DFT results

According to r²SCAN, K2Mg[B6O7(OH)6]2·4H2O (No. 2) has a shear modulus of 16.1 GPa, a Young's modulus (Y) of 39.8 GPa, a Poisson's ratio of 0.24, a density ρ of 2.05 g cm⁻³, a bulk modulus (K) of 22.4 GPa and a universal anisotropy of 0.85.